Computed values

When CdSr₂Cl₆ (P2₁/c) is calculated with r2SCAN+rVV10, the theoretical minimum direct band gap is 4.96 eV.
We ran r2SCAN+rVV10 on C₁₃H₁₈N₂O₂S (P1̄) and found that its theoretical minimum direct band gap is 3.74 eV.
We ran HSE on FeSeO4 (Pmn21) and found that its theoretical minimum direct band gap is 2.77 eV.
We ran r²SCAN on Re₂KRbO₈ (C2/m) and found that its theoretical minimum direct band gap is 4.90 eV and its theoretical electronic band gap Eg with SOC included is 4.80 eV.
When YTbSm₂N₄ (P2/m) is calculated with HSE (remark: 4f levels left out), the theoretical minimum direct band gap is 0.77 eV.
When NiAl2O4 (Cm) is calculated with HSE, the theoretical minimum direct band gap is 4.21 eV.
When Ba2NdRuO6 (Fm-3m) is calculated with HSE (remark: 4f levels left out), the theoretical minimum direct band gap is 2.42 eV.
We ran HSE on Er₂NdTl₃S₆ (C2/m) (remark: 4f levels left out) and found that its theoretical minimum direct band gap is 2.46 eV, its theoretical electronic band gap Eg with SOC included is 1.99 eV and its theoretical lowest direct bandgap including spin-orbit interaction is 2.30 eV.
We ran HSE on YbPbF₅ (C2/c) and found that its theoretical minimum direct band gap is 5.31 eV.
We ran HSE on Sr₃Cs₄Br₁₀ (I4/mmm) and found that its theoretical minimum direct band gap is 5.59 eV and its theoretical electronic band gap Eg with SOC included is 5.35 eV.
We ran HSE on InNaSi₂O₆ (C2/c) and found that its theoretical minimum direct band gap is 5.72 eV and its theoretical electronic band gap Eg with SOC included is 5.59 eV.
We ran HSE on TcBa₂Li₂O₆ (R3̄m) and found that its theoretical minimum direct band gap is 1.46 eV.
When Ti₂HgI₆ (C2/m) is calculated with r2SCAN+U+rVV10, the theoretical minimum direct band gap is 1.12 eV and the theoretical electronic band gap Eg with SOC included is 0.94 eV.
We ran HSE on AgYTe₂ (R3̄m) and found that its theoretical minimum direct band gap is 2.05 eV, its theoretical electronic band gap Eg with SOC included is 1.41 eV and its theoretical lowest direct bandgap including spin-orbit interaction is 1.73 eV.
We ran HSE on C₁₀H₁₂N₂O₂ (P1̄) and found that its theoretical minimum direct band gap is 3.57 eV and its theoretical electronic band gap Eg with SOC included is 3.56 eV.
We ran HSE on SrFeRuO6 (P312) and found that its theoretical minimum direct band gap is 1.67 eV.